{"compound": "GaN(0001) with 75% of a monolayer of Cl, counted per top Ga atom", "system": "one impact of a neutral 25 eV Ar atom, incidence along the normal, impact parameter b = 1.78 Å to Cl at height 1.8 Å above the top and b = 1.85 Å to Cl at height 1.8 Å above the top, aimed 0.1 Å from the highest Ga atom, slab at 0 K, at maximum projectile force", "method": "RPBE on r2SCAN geometries", "remark": "not checked against measurements; one trajectory, not a mean", "system potential energy measured from that of the unperturbed target and the free projectile [eV]": 12.02}
{"compound": "GeS2 in non-crystalline form", "system": "one CO molecule, saddle point at a single cell's diffusion bottleneck, whose center is 2.52 Å from the closest atom of the guest-free glass, closest contact d(C–S) = 2.91 Å", "method": "r2SCAN+rVV10", "remark": "a learned potential made the glass; one of the path's saddles is unconfirmed, so the barrier may be too low", "molecular Bader charge [e]": -0.06, "molecular bond length [Å]": 1.142, "max. atomic displ. (host atoms) [Å]": 0.71, "glass-network distortion energy ΔE_dist [eV]": 0.28}
{"compound": "InGaZnO4 (R3m) with Ti on 4% of the In sites (4.9×10²⁰ cm⁻³)", "system": "crystal with Ga and Zn in separate layers, periodic array of neutral dopants, at the undoped r2SCAN lattice, no spin-orbit coupling", "method": "LAK on r2SCAN geometries", "remark": "not checked against measurements", "ε_F − ε_c [eV]": 0.700}
{"compound": "heavily cadmium-doped SiGe (F-43m, 1.5×10²¹ dopant atoms/cm³ on 6.25% of the germanium sites)", "system": "ordered-alloy model without spin-orbit coupling, periodic arrangement of neutral dopant atoms, undoped bulk r2SCAN cell dimensions", "method": "HSE06 on r2SCAN geometries", "remark": "this method missed its lab check", "optical effective mass m*_opt (undoped host, rigid bands, same hole concentration) [mₑ]": 0.388, "bare plasma energy for the same number of holes in the rigid bands of the undoped host [eV]": 3.23}
{"compound": "Cu", "space_group": "Fm-3m", "system": "cleavage along a (100) plane doped with Cd at Cu sites, cadmium sheet concentration 3.92/nm², equivalent to 1 in every 4 primitive planar cells, neutral supercell, split at an interlayer distance of 1.79 Å", "method": "r2SCAN", "decohesion energy without relaxation at a separation of 2.2 Å beyond the equilibrium interplanar spacing [J/m^2]": 2.744, "unrelaxed cleavage energy at full separation [J/m^2]": 3.046}
{"compound": "ordered GeSe0.25S0.75", "space_group": "P-1", "system": "antimony incorporated on the germanium sublattice, chemically ordered alloy, 2i site, 3 S neighbors, mean bond length 2.44 Å", "method": "HSE06", "remark": "this method missed its lab check", "(+/−) defect level above the top of the valence band [eV]": 1.21, "(+/−) defect level below the bottom of the conduction band [eV]": 0.42}
{"compound": "perovskite CaTiO3 supercell of 8 formula units with 1 Ti replaced by Zn and 1 O removed", "system": "most favorable arrangement found, cell and ions relaxed, space group P1, pseudo-cubic axes with a ≤ b ≤ c, monodomain fixed-strain response at 0 K", "method": "LDA", "remark": "the same calculation in r2SCAN+rVV10 missed its lab check; the cell is polar, so this may be a frozen ferroelectric's response; r2SCAN+rVV10 overestimates undoped CaTiO3's permittivity", "large-signal ε_r (E ∥ c, ±1 MV/cm)": 93.1, "field-induced polarisation along c at 1 MV/cm, stiffer sense [μC cm⁻²]": 7.49, "charged energy density at 1 MV/cm along c, in the less polarisable sense [J/cm³]": 3.38, "induced polarization at 1 MV/cm in the softer direction along the c axis [μC cm⁻²]": 8.82, "energy storage density at 1 MV/cm in the softer direction along the c axis [J/cm³]": 3.92}
{"compound": "dissociation step Al(N(CH3)2)3F(ad) → Al(N(CH3)2)3(ad) + F(ad) on the Al/Ru-terminated RuAl(110) slab", "method": "r2SCAN+rVV10//rev-vdW-DF2", "remark": "this method puts whole depositions too far uphill; the slab's lower magnetic state isn't used", "reaction energy at infinite separation of the adsorbed species [eV]": 0.44}
{"compound": "m-HfO2", "system": "fluorine-titanium pair (F_O–Ti_Hf), 3-fold Hf-coordinated O site, mean distance 2.08 Å, total magnetic moment 1 μB for q = 0 and 2 μB for q = -1", "method": "r2SCAN", "remark": "from an extrapolated curve; such values missed their lab check", "reorganisation energy λ for q = -1, starting at the q = 0 equilibrium geometry [eV]": 0.68, "Huang-Rhys parameter for charge state -1, from the relaxed geometry of charge state 0": 13}
{"compound": "4H-CSi", "system": "boron-vacancy pair (B_C–Vac_Si), at h-C and h-Si lattice sites, total magnetization 0 μB for q = +1 and 1 μB for q = 0", "method": "DD-r2SCAN", "remark": "one charge is never the lowest (negative U); the same atoms are lower as another defect; the spin is unsure; it has rearranged away from the named sites; such values missed their lab check", "vertical emission energy for radiative electron capture at charge state +1 [eV]": 0.61, "Franck-Condon photoionization energy for electron release from charge 0 [eV]": 1.74, "vertical PL energy, valence band hole captured by the defect at q = 0 [eV]": 1.76, "vertical photoionisation energy for hole release from charge state +1 [eV]": 2.89}
{"compound": "pair of identically oriented GaSe monolayers undergoing interlayer slip from AbbA BccB to AbbA CaaC stacking", "system": "anion sites in capitals, lowest plane first, at a biaxial strain of +2%", "method": "r2SCAN+rVV10", "remark": "not checked against measurements", "2D stiffness coefficient C11 of a single layer [N/m]": 73.5, "2D stiffness coefficient C12 of a single layer [N/m]": 13.9}
{"compound": "NTa", "space_group": "P-6m2", "system": "V_Ta–Br complex, Br coordinated by 6 N and 7 Ta", "method": "r2SCAN", "Br Bader charge [e]": -0.24, "V_Bader(Br) [Å³]": 16.3}
{"compound": "clean GaAs(110)", "system": "band of the antisymmetric deformation of CH3 bonded to Si (mixed with the antisymmetric deformation of CH3 bonded to N; umbrella of CH3 bonded to N; 7 modes per cell) at the reacting site after the step SiMe3(NMe2) → SiMe3* + NMe2*, slab model with a cell area of 1.4 nm²", "method": "r2SCAN+rVV10", "remark": "the product may have lower forms", "lower end of the band's harmonic frequency range [1/cm]": 1417, "position of the band's highest-lying mode in the harmonic approximation [1/cm]": 1454}
{"compound": "α-cristobalite SiO2(101) with 4.9 single silanols per nm²", "system": "etch step (*O)3Si(CH3) + Cl(g) → (*O)3Si(CH2•) + HCl(g) (Cl• taking H), 1.63 nm² cell", "method": "rev-vdW-DF2//r2SCAN+rVV10", "remark": "r2SCAN+rVV10 missed its lab check on barriers; semilocal DFT tends to lower or remove radicals' barriers", "forward barrier from the adsorbed state [eV]": 0.12, "maximum energy increase from any state to any later state along the reaction path, counting desorption [eV]": 0.50}
{"compound": "SiIOC(CH3)(CHC(CH3)(O)) adsorbed on Sc/Si-terminated ScSi(010) (axes c < a < b)", "method": "rev-vdW-DF2", "remark": "some starts fell apart, so it may be short-lived", "length of the longest C-O bond within the adsorbed species [Å]": 1.46, "oxygen–silicon bond length in the adsorbate [Å]": 1.72, "silicon–iodine bond length in the adsorbate [Å]": 2.80}
{"compound": "acidic hydrolysis of Si(SiH3)3–Br (a cluster model for Si after halogen-based etching) at its Si–Br bond by H3O⁺ in water", "system": "1 M etchant, 4 more waters treated explicitly, associative channel", "method": "LC-ωPBE-D3(BJ)/SMD//B3LYP-D4", "remark": "this method missed its lab check; no saddle was found, so a constrained structure stands in for it; probably too high, as the hydronium must stay beside the bond", "ΔG_TS1 relative to the sum of the isolated reactants (Si–O bond making, T = 25 °C) [kJ/mol]": 48.9}